| Compound | Case | Method | Remark | Result |
|---|---|---|---|---|
| a free-standing (001) film of 6 cation layers cut from polar orthorhombic (Pca21) HfO2 | polar axis c, at -3% biaxial strain, bare, faces named by its polarization as cut | one-shot HSE06 on r2SCAN+rVV10 orbitals and geometries | not checked against measurements; the film left that phase as it relaxed, and what it became depends on the search | (E$_{slab}$ − N·E$_{bulk}$)/(2A), with E$_{bulk}$ at the same strain as the slab 1.215 J m-2; E − E$_{bulk}$(monoclinic P21/c, unstrained) 487.4 meV per cation |
| 6-cation-layer free-standing (0001) slab of hexagonal wurtzite AlN (P63mc) | 2×2 cell, with 1 × (Cl⁻ added on the positive face and H⁺ added on the negative face) per 33 Å² cell, faces named by its polarization as cut | r2SCAN on r2SCAN+rVV10 geometries | not checked against measurements; the film left that phase as it relaxed, and what it became depends on the search | surface excess energy per unit area relative to the parent crystal and gaseous HCl at 0 K, averaged over both sides 1.582 J m-2; total energy referenced to the bulk P63mc wurtzite crystal and isolated HCl molecules (T = 0 K) 274.2 meV per cation |